{"compound": "P2* dissociation into 2 P* on the Si-terminated (112) surface of tetragonal WSi2", "method": "rev-vdW-DF2", "remark": "not checked against measurements; the surface itself rearranges", "surface reaction energy ΔE, each adsorbate in its own cell [eV]": -0.29}